BaSrZnWO6 (F-43m) by PBEsol -> density 7.352 g/cm³, mean distance to the nearest neighbour 2.122 Å, lattice constant a 8.016 Å, mean distance from Ba to its 12 nearest neighbours 2.835 Å, mean distance from Sr to its 12 nearest neighbours 2.835 Å